First-principles data

optB88-vdW predicts that Ti2Cl3Br3 [R3] has a net magnetic moment μ of 0.25 μB per atom. LDA predicts that the MnZn (110) surface [Pm-3m] (4.2 Å thick) (remark: not the ground state) has a net magnetic moment μ of 1.42 μB per atom. PBE gives CoCu3 [Pm-3m] a net magnetic moment μ of 0.30 μB per atom. r2SCAN+rVV10 predicts that a sheet of α-TiCl3 [R-3] (2 layers) has a net magnetic moment μ of 0.25 μB per atom. PBEsol predicts that Fe4TeSeO12 [Cmmm] has a net magnetic moment μ of 0.32 μB per atom. PBE predicts that Fe4Mn2CoPt [P4/mmm] has a net magnetic moment μ of 2.17 μB per atom. PBEsol predicts that the (110) surface of FeCoPt2 [Pmmm] (6.5 Å film) has a net magnetic moment μ of 1.43 μB per atom. LDA gives the B20 MnSi (001) surface [P213] (4.5 Å thick) a net magnetic moment μ of 1.16 μB per atom. WC gives IrCo [R-3m] (remark: not the ground state) a net magnetic moment μ of 0.79 μB per atom. LDA gives a 2D form of CoI2 [P-3m1] (number of layers: 2) a net magnetic moment μ of 0.34 μB per atom. PW91 predicts that the HfVO4 (010) surface [Pc] (9.9 Å thick) has a net magnetic moment μ of 0.17 μB per atom. HSE06 gives a 2D form of FeBr3 [R-3] (number of layers: 2) a net magnetic moment μ of 1.25 μB per atom. r2SCAN+rVV10 gives the FeRu (001) surface [Fd-3m] (5.5 Å thick) (remark: not the ground state) a net magnetic moment μ of 1.70 μB per atom. HSEsol gives a sheet of H2CrO2 [Cmc21] (1 layer) (remark: not the ground state) a net magnetic moment μ of 0.80 μB per atom. WC predicts that Sr2ZrRuO6 [I4/m] has a net magnetic moment μ of 0.20 μB per atom. LDA predicts that the KCrS2 (11-20) surface [R-3m] (3.6 Å thick) has a net magnetic moment μ of 0.75 μB per atom.